## Mg3Zr4, (101) film, about 9 Å thick ({771} on the underlying cubic axes), with In for the outermost Mg
DFT-PBEsol results
average nearest-neighbor distance ⟨dNN⟩: 2.954 Å
thickness between the outermost atoms: 8.073 Å
substituent–host nearest-neighbor distance in the film: 2.999 Å

## VMo2CrN4 (vanadium molybdenum chromium nitride) [P3m1], (11-20)-oriented surface, t_film = 4.2 Å
DFT-r2SCAN results
average nearest-neighbor distance ⟨dNN⟩: 1.953 Å
distance between the top and bottom atomic planes of the slab: 2.767 Å
minimum interatomic distance: 1.827 Å